PBEsol run on La on Hf's site in a stack of monoclinic HfO₂(001) between TiN(111) electrodes, 2.7 Å from the outermost electrode plane at interface 1, site bonded to 6 O, 6.3×10¹³ cm⁻² (remark: one site in one model; the oxide holds a little charge at the Fermi level; only its sign was checked against measurements) finished: shift of the electron barrier (positive if the effective work function rises) = 0.19 eV